[HSE06 hybrid DFT] monoclinic hafnium dioxide (P21/c), complex of a fluorine atom occupying an oxygen lattice site and a zirconium atom occupying a hafnium lattice site, charge 0, spin 1/2, on the O site with 3 Hf at a mean 2.08 Å, about C1 symmetry, nucleus: Hf with 7 O at 2.06 to 2.24 Å, 3.36 Å from the atom with the most spin (remark: hardly checked against measurements for such a metal; the isotropic part lacks core polarization): ¹⁷⁷Hf A-tensor eigenvalue of smallest magnitude = -4.51 MHz, ¹⁷⁷Hf A-tensor eigenvalue of intermediate magnitude = -9.80 MHz, ¹⁷⁷Hf HFC principal value A_ii (greatest in magnitude) = -11.4 MHz